crystal  space group  case  functional  electronic density of states near the Fermi level (within about 0.4 eV) [states/eV per atom]
Nb4Ru  P-1  neutral hydrogen interstitial (H_{i}), 35-atom cell  optB88-vdW  0.774